Simulation summary

According to r2SCAN meta-GGA, rhombohedral NaAuICl (#160) has an effective mass of electrons of 0.47 m0. At the DFT-LDA level, cubic LiHfRhSn (#216) shows an effective mass of electrons of 2.55 m0. At the SG4 level, monoclinic NaLi2TaSSe3 (#8) shows an effective mass of electrons of 1.56 m0. At the r2SCAN meta-GGA level, monoclinic MgZnCd2Te4 (#6) shows an effective mass of electrons of 0.13 m0. At the r2SCAN meta-GGA level, cubic KBaSb (#216) (remark: doubtful) shows an effective mass of electrons of 0.25 m0. According to EV93, rhombohedral Na2PbSe2O8 (#166) has an effective mass of electrons of 0.63 m0. At the r²SCAN+rVV10 level, monoclinic ZrPtS3Se (#8) shows an effective mass of electrons of 0.47 m0. At the r²SCAN+D3(BJ)-ATM level, monoclinic TlSeO3F (#11) shows an effective mass of electrons of 0.60 m0. At the DFT-LDA level, NaAg3Sr2S4 (Cm) shows an effective mass of electrons of 0.17 m0. According to GGA-PBEsol, Mg4ZnSe5 (I-4m2) has an effective mass of electrons of 0.17 m0. According to r2SCAN meta-GGA, monoclinic Sr2Hf3O8 (#12) (remark: doubtful) has an effective mass of electrons of 1.36 m0. According to r2SCAN meta-GGA, hexagonal RbZnP (#194) (remark: doubtful) has an effective mass of electrons of 0.18 m0. According to TASK, tetragonal CsCdAs (#129) has an effective mass of electrons of 0.23 m0. At the PBEsol+D3(BJ) level, PbBiF5 (C2/c) shows an effective mass of electrons of 0.54 m0. According to r2SCAN meta-GGA, Ba2Cu2STeSe (Cm) (remark: doubtful) has an effective mass of electrons of 0.55 m0. According to GGA-PBEsol, tetragonal Na2ZrCl6 (#87) (remark: doubtful) has an effective mass of electrons of 2.08 m0. According to AM05, tetragonal GaNbO4 (#109) has an effective mass of electrons of 1.06 m0. According to BLYP+D3(BJ)+SOC, cubic AgCdIrH6 (#216) (remark: doubtful) has an effective mass of electrons of 1.38 m0. At the AM05+U level, PbZn3S4 (P-43m) shows an effective mass of electrons of 0.34 m0. According to SG4, Li2ZnBr2Cl2 (Cmm2) has an effective mass of electrons of 0.40 m0. At the r2SCAN meta-GGA level, orthorhombic ordered Hg0.2Zn0.8Te (#44) shows an effective mass of electrons of 0.09 m0. At the r2SCAN meta-GGA level, ScPO4 (Cmmm) shows an effective mass of electrons of 0.55 m0. At the r²SCAN+D3(BJ) level, rhombohedral Mg5S2Se2Te (#160) shows an effective mass of electrons of 0.25 m0. According to HISS, orthorhombic In6AlAsSb6 (#44) has an effective mass of electrons of 0.05 m0. According to TM, Cs2RbIr3S6 (Cm) (remark: doubtful) has an effective mass of electrons of 0.48 m0. According to DFT-LDA, tetragonal RbLi2SeCl (#107) has an effective mass of electrons of 0.37 m0. At the DFT-LDA level, monoclinic InAlSe3 (#9) shows an effective mass of electrons of 0.14 m0. According to GGA-PBEsol, rhombohedral YZn2SbO6 (#146) has an effective mass of electrons of 0.30 m0. At the r2SCAN meta-GGA level, hexagonal Ba3B2Hf3O12 (#189) shows an effective mass of electrons of 0.71 m0. According to WC, tetragonal K2MgCdAs2 (#115) has an effective mass of electrons of 0.09 m0. According to r2SCAN meta-GGA, trigonal TlGeSbI6 (#149) has an effective mass of electrons of 0.45 m0. According to r2SCAN meta-GGA, tetragonal Hg5Zn2S7 (#119) has an effective mass of electrons of 0.05 m0.